## NbNiAl2 (space group I-4m2), +3% shear strain between [110] and [001]
GGA-PBE results
DOS near E_F (about ±0.2 eV): 0.839 states/eV per atom
average Fermi velocity: 2.933 10⁵ m/s

## Al₂Na₂SbSi (space group P4mm), lattice parameters set to Na₂Al₂SiGe values
revTPSS results
remark: doubtful
DOS near E_F (about ±0.2 eV): 0.298 states/eV per atom

## ordered PtGe₀.₅Si₀.₅ (space group P4/mmm)
WC results
DOS near E_F (about ±0.2 eV): 0.494 states/eV per atom
average Fermi velocity: 6.677 10⁵ m/s

## AlAsGaN (space group P6̄m2), lattice parameters set to GaAlNP values
GGA-PBE results
remark: doubtful
DOS near E_F (about ±0.2 eV): 0.085 states/eV per atom

## Mg₂Ni (space group Fm3̄m)
LDA (VWN) results
DOS near E_F (about ±0.2 eV): 0.393 states/eV per atom
average Fermi velocity: 7.613 10⁵ m/s

## InLaLi₂ (space group Fm3̄m), lattice parameters set to Li₂LuIn values
DFT-LDA results
remark: doubtful
DOS near E_F (about ±0.2 eV): 0.246 states/eV per atom
average Fermi velocity: 3.780 10⁵ m/s

## S₁₀Ta₄Ti, ultrathin sheet
GGA-PBE results
DOS near E_F (about ±0.2 eV): 0.663 states/eV per atom

## Ag₂AuIn₂ (space group Aea2)
GGA-PBEsol results
DOS near E_F (about ±0.2 eV): 0.416 states/eV per atom

## MoTaW₂ (space group P2/m), uniaxial strain ε = +2% along [010]
GGA-PBE results
DOS near E_F (about ±0.2 eV): 0.387 states/eV per atom
average Fermi velocity: 7.435 10⁵ m/s
energy relative to the unstrained structure: 5.873 meV atom⁻¹
uniaxial stress σ (positive in tension): 5.851 GPa

## Co₂Cu (space group P3̄m1)
r2SCAN meta-GGA results
DOS near E_F (about ±0.2 eV): 0.528 states/eV per atom
average Fermi velocity: 4.993 10⁵ m/s
spin polarisation in the vicinity of the Fermi level: -50.41 %
highest spin moment of any atom: 1.796 Bohr magnetons

## CSnTlV (space group P3m1)
GGA-PBEsol results
DOS near E_F (about ±0.2 eV): 0.631 states/eV per atom
average Fermi velocity: 2.464 10⁵ m/s

## siderite (iron(II) carbonate) (space group R3̄c), (112̄0) in-plane biaxial strain of -1%
r2SCAN meta-GGA results
DOS near E_F (about ±0.2 eV): 0.795 states/eV per atom
spin polarisation in the vicinity of the Fermi level: -100 %
highest spin moment of any atom: 3.667 Bohr magnetons
measured: unstrained FeCO3 (calcite type, R-3c): ordered moment = 5 μB (for Fe, neutron diffraction)

## Co₃Fe₄Ni (space group Cmmm), uniaxial strain ε = +1.5% along [010]
r2SCAN meta-GGA results
DOS near E_F (about ±0.2 eV): 0.772 states/eV per atom
spin polarisation in the vicinity of the Fermi level: -65.50 %
highest spin moment of any atom: 3.063 Bohr magnetons

## SeSnTe, ultrathin sheet
GGA-PBEsol results
DOS near E_F (about ±0.2 eV): 0.605 states/eV per atom

## TiWRu2 (space group P4/mmm), +3% biaxial strain in the (001) plane
r2SCAN meta-GGA results
DOS near E_F (about ±0.2 eV): 0.740 states/eV per atom
average Fermi velocity: 3.818 10⁵ m/s

## MoN₂Ti (space group R3̄m)
GGA-PBEsol results
DOS near E_F (about ±0.2 eV): 0.554 states/eV per atom
average Fermi velocity: 5.365 10⁵ m/s

## La2IrSn4 (space group Amm2)
SCAN results
DOS near E_F (about ±0.2 eV): 0.506 states/eV per atom

## ZnAuAlO4 (space group R3m)
DFT-LDA results
DOS near E_F (about ±0.2 eV): 0.319 states/eV per atom

## Sn3ZnO4 (space group Pm-3m)
r2SCAN meta-GGA results
DOS near E_F (about ±0.2 eV): 0.198 states/eV per atom

## Ge₃NbSi₃W₂ (space group I4mm), (100) in-plane biaxial strain of +2%
GGA-PBEsol results
DOS near E_F (about ±0.2 eV): 0.256 states/eV per atom
average in-plane stress (σ_xx + σ_yy)/2 (tensile > 0): 6.804 GPa

## HfN₄VZr₂ (space group Pmm2)
DFT-LDA results
DOS near E_F (about ±0.2 eV): 0.501 states/eV per atom
spin polarisation in the vicinity of the Fermi level: 20.15 %
highest spin moment of any atom: 0.766 Bohr magnetons

## SrHg (space group Pm-3m)
WC results
DOS near E_F (about ±0.2 eV): 0.684 states/eV per atom
average Fermi velocity: 6.018 10⁵ m/s

## AgMo₃ (space group P2/m)
RPBE results
DOS near E_F (about ±0.2 eV): 0.773 states/eV per atom

## α-elemental tin (space group Fd3̄m)
GGA-PBE results
DOS near E_F (about ±0.2 eV): 0.086 states/eV per atom
modulus of rigidity (Hill average): 20.27 GPa
aggregate Young's modulus Y (VRH): 51.15 GPa
elastic stiffness coefficient c11: 54.86 GPa
elastic stiffness coefficient c12: 26.20 GPa
elastic stiffness coefficient c44: 25.57 GPa
measured: C11 = 69 GPa (cubic, single crystal), C12 = 29 GPa (diamond), C44 = 36.2 GPa (gray tin, 300 K); Sn (I41/amd): Young's modulus = 50 GPa (293 K, annealed); Sn (tetragonal, I41/amd): shear modulus = 18 GPa (298 K)